Simulation summary

Compound & Symmetry & Case & Method & Density of states within about 0.4 eV of the Fermi energy [states/eV per atom] \\
\hline
tetragonal TiV₄Mo₃ & No. 123 & neutral Ti-site vacancy, simulation box of 32 atoms & LDA & 1.231 \\